Crystal	Space group	Method	Calculated E<sub>gap</sub> [eV]
HfSn<sub>2</sub>SiO<sub>8</sub>	C2/m	DFT-HSE06	4.27
ordered Ni<sub>3</sub>Ga<sub>0.5</sub>Al<sub>0.5</sub>	P4/mmm	DFT-r2SCAN	0.00